Computed values

crystal  symmetry  theory  remark  magnetic moment [μ_B/atom]
RbGeBrCl$_{2}$  Pna2$_{1}$  r²SCAN  -  0.0
Ni(OH)$_{2}$  P4$_{1}$2$_{1}$2  r²SCAN  -  0.0
PbBPO$_{5}$  P3$_{1}$21  r²SCAN  -  0.0
TiOF2  I4cm  r²SCAN  -  0.0
Mg3In  P63/mmc  r²SCAN  -  0.0
KTiF$_{5}$  C2/c  r²SCAN  -  0.0
Ca$_{2}$NiRhH$_{6}$  Fm$\bar{3}$m  PBEsol  -  0.0
LaGaSe$_{2}$  R$\bar{3}$m  r²SCAN+rVV10  -  0.0
KWO$_{3}$(OH)·H$_{2}$O  P2$_{1}$  r²SCAN+rVV10  -  0.0
AgIn$_{2}$  P$\bar{3}$m1  PBEsol  -  0.0
Ca$_{2}$TiTaN$_{4}$  R$\bar{3}$m  r²SCAN  -  0.0
Sr$_{2}$Ru$_{2}$Ge  Immm  r²SCAN  -  0.0
Sn2S3  R-3  r²SCAN+rVV10  -  0.0
Ba2ThPoO6  R-3  r²SCAN  -  0.0
rutile GeO2  P42/mnm  PBE0  -  0.0
CaLu3Pd4  Im-3m  r²SCAN  -  0.0
Cd2PI  P-42c  r²SCAN  -  0.0
CsHgCl$_{3}$  P4/mbm  r²SCAN+rVV10  -  0.0
MoMnRuRh  P4mm  r²SCAN  -  0.0
CaRhH$_{3}$  Cmcm  r²SCAN  -  0.0
LuFe$_{2}$Si$_{2}$  I4/mmm  PBEsol  the magnetic order is undecided  0.0
CNOF$_{5}$  Pm  rev-vdW-DF2  -  0.0
CoAsS  Pca2$_{1}$  r²SCAN  -  0.0
K3TiPt2  P-3m1  PBEsol  -  0.0